Simulation summary

We ran DFT-r2SCAN on the (100) surface plane of marcasite-type RuN2 (8.1 Å thin film) and found that its work function φ is 4.50 eV.
When Ta2Co3Al3 in P-4m2 is calculated with DFT-r2SCAN, the DOS within ~0.4 eV of EF is 0.645 states/eV per atom, the spin polarization ratio near the Fermi energy is -24.09 % and the largest local magnetic moment (spin contribution) is 1.588 μB.
When the neutral potassium vacancy (next to 2 F and 4 H) in K4H3F in I4/mmm (32-atom supercell, referenced to the pure elements) is calculated with DFT-PBEsol, the formation energy is 3.15 eV.
When the neutral strontium vacancy in Sr2Au4AlSn3 in P-4m2 (30-atom supercell, referenced to the pure elements) is calculated with SevenNet-l3i5 (machine-learned potential), the formation energy is 2.63 eV.